DFT results

* CdThNAs [R-3m, #166], neutral Cd-site vacancy, 32 atoms per supercell, pure elements as reference: SevenNet-l3i5 (machine-learned potential) formation energy E<sub>f</sub> 0.17 eV
* hexagonal LaH<sub>3</sub>O<sub>3</sub> [P6<sub>3</sub>/m, #176], neutral O-site vacancy, 28 atoms per supercell, pure elements as reference: SevenNet-0 (machine-learned potential) formation energy E<sub>f</sub> 3.96 eV
* AlCu<sub>2</sub>Ti<sub>3</sub> [P4/mmm, #123], neutral H in an interstitial position, 24 atoms per supercell, pure elements as reference: r²SCAN formation energy E<sub>f</sub> -0.33 eV
* GaInSSe [R3m, #160], neutral In-on-Se antisite (next to 3 In), 32 atoms per supercell, pure elements as reference: rVV10 (remark: doubtful) formation energy E<sub>f</sub> 2.21 eV
* AgHS [C2/m, #12], neutral interstitial H, 24 atoms per supercell, pure elements as reference: SCAN (remark: doubtful: it includes the strain energy of another functional's geometry) formation energy E<sub>f</sub> 1.64 eV
* Pt2S3Se, neutral S-on-Se antisite in a sheet, 36-atom cell, from the pure elements: PET-MAD-S 1.6 (machine-learned potential) formation energy E<sub>f</sub> -0.07 eV
* Co<sub>5</sub>Ti<sub>3</sub> [Pbam, #55], neutral Ti-site vacancy (10-fold site), supercell size: 32 atoms, chemical potential limit: Ti-rich: r²SCAN (remark: doubtful) formation energy E<sub>f</sub> 2.36 eV
* Zr3Ni4Sb2As2 [Fmm2], neutral Ni-on-Zr antisite (10-fold site), 33-atom cell, from the pure elements: GGA-PBEsol (remark: doubtful: it relaxed to a cell whose proportions differ from the given one's by over 8%) formation energy E<sub>f</sub> 3.85 eV
* Ga<sub>3</sub>In<sub>5</sub>P<sub>4</sub>As<sub>4</sub> [Cm, #8], neutral Ga-on-In antisite (site 2 of 5), 32 atoms per supercell, pure elements as reference: DFT-LDA (remark: doubtful: it includes the strain energy of another functional's geometry) formation energy E<sub>f</sub> -0.10 eV
* AuNb<sub>7</sub> [P4/mmm, #123], neutral Au-on-Nb antisite (site 2 of 3), supercell size: 32 atoms, chemical potential limit: Au-rich: r2SCAN+rVV10 formation energy E<sub>f</sub> 0.32 eV
* TaIrCu4 [F-43m], neutral Ta-on-Ir antisite, 24-atom cell, from the pure elements: optB88-vdW (remark: doubtful: it includes the strain energy of another functional's geometry) formation energy E<sub>f</sub> 1.81 eV
* NiSe<sub>2</sub>V<sub>2</sub>O<sub>10</sub> [P-1, #2], neutral interstitial Ni, 30 atoms per supercell, pure elements as reference: GGA-PBEsol (remark: doubtful) formation energy E<sub>f</sub> 0.86 eV
* MgZn2O3 [Pm], neutral O vacancy (site 2 of 6), 24-atom cell, from the pure elements: DFT-LDA (remark: doubtful: it includes the strain energy of another functional's geometry) formation energy E<sub>f</sub> 4.70 eV
* Cs3CdH5 [I4/mcm], neutral Cd vacancy, 36-atom cell, from the pure elements: revTPSS (remark: doubtful: it includes the strain energy of another functional's geometry) formation energy E<sub>f</sub> 0.88 eV
* Ga<sub>4</sub>In<sub>4</sub>Se<sub>5</sub>Te<sub>3</sub> [Pm, #6], neutral Te-on-Se antisite (site 2 of 5), 32 atoms per supercell, pure elements as reference: rVV10 formation energy E<sub>f</sub> 0.42 eV
* SnRhHf [P-62c, #190], neutral Sn-on-Rh antisite (9-fold site), 36 atoms per supercell, pure elements as reference: GGA-PBEsol formation energy E<sub>f</sub> 4.17 eV
* Ni<sub>3</sub>ZrGe<sub>2</sub>Si<sub>2</sub> [Pm, #6], neutral Ge-site vacancy (6-fold site), 32 atoms per supercell, pure elements as reference: GGA-PBEsol formation energy E<sub>f</sub> 0.31 eV
* RbNa2AcI6 [R3], neutral Na vacancy (site 2 of 2), 30-atom cell, from the pure elements: MACE-MPA-0 (machine-learned potential) formation energy E<sub>f</sub> 2.19 eV
* AlTi<sub>4</sub>C<sub>2</sub>S [P-6m2, #187], neutral Al-site vacancy, 32 atoms per supercell, pure elements as reference: HSE (remark: doubtful: it includes the strain energy of another functional's geometry) formation energy E<sub>f</sub> 3.20 eV
* Co2PtPdSi2 [P4mm], neutral Pd-on-Si antisite (next to 4 Co, 4 Pd and 1 Pt), 24-atom cell, from the pure elements: PET-OMat-S (machine-learned potential) formation energy E<sub>f</sub> 3.15 eV
* Mo<sub>14</sub>WNb [P4/mmm, #123], neutral H in an interstitial position, 32 atoms per supercell, pure elements as reference: GGA-PBEsol formation energy E<sub>f</sub> 0.45 eV
* Zn<sub>8</sub>IrMg<sub>3</sub> [Cm, #8], neutral Zn-site vacancy (site 2 of 4), 36 atoms per supercell, pure elements as reference: PET-OMat-S (machine-learned potential) formation energy E<sub>f</sub> 0.70 eV
* TiGe<sub>3</sub>O<sub>8</sub> [P2/m, #10], neutral Ge-site vacancy (site 1 of 2), 48 atoms per supercell, pure elements as reference: SCAN (remark: doubtful: it includes the strain energy of another functional's geometry) formation energy E<sub>f</sub> 11.77 eV
* SnGe10Si [P3m1], neutral Ge-on-Sn antisite, 48-atom cell, from the pure elements: GGA-PBEsol formation energy E<sub>f</sub> -0.25 eV
* Ga<sub>8</sub>TeSe<sub>5</sub>S<sub>2</sub> [Pm, #6], neutral Ga-site vacancy (site 5 of 8), 32 atoms per supercell, pure elements as reference: r2SCAN+D3(BJ)-ATM (remark: doubtful: it includes the strain energy of another functional's geometry) formation energy E<sub>f</sub> 2.66 eV
* Cd<sub>2</sub>OTe [I-42d, #122], neutral O-site vacancy, 32 atoms per supercell, pure elements as reference: r²SCAN formation energy E<sub>f</sub> 3.07 eV
* AlInTiHf [P4mm, #99], neutral Al-site vacancy, 32 atoms per supercell, pure elements as reference: HSE (remark: doubtful: it includes the strain energy of another functional's geometry) formation energy E<sub>f</sub> 3.36 eV
* Al<sub>6</sub>Ni<sub>3</sub>CoRu<sub>2</sub> [P4mm, #99], neutral Ni-site vacancy (next to 8 Al, 1 Co and 5 Ni), 48 atoms per supercell, pure elements as reference: GGA-PBEsol formation energy E<sub>f</sub> 1.48 eV
* SnTeS<sub>4</sub>, neutral Te-site vacancy in a sheet, 36 atoms per supercell, pure elements as reference: r2SCAN+SOC formation energy E<sub>f</sub> 2.97 eV
* ZnPS<sub>3</sub>, neutral P-site vacancy in a sheet, 30 atoms per supercell, pure elements as reference: MACE-MPA-0+D3(BJ) (machine-learned potential) formation energy E<sub>f</sub> 1.48 eV
* Ni<sub>2</sub>PdRhGe<sub>2</sub> [P4mm, #99], neutral Rh-site vacancy, 24 atoms per supercell, pure elements as reference: GGA-PBEsol formation energy E<sub>f</sub> 1.21 eV
* GaPt<sub>3</sub>O<sub>8</sub> [R-3m, #166], neutral interstitial Ga, 24 atoms per supercell, pure elements as reference: DFT-LDA (remark: doubtful: it includes the strain energy of another functional's geometry) formation energy E<sub>f</sub> -2.70 eV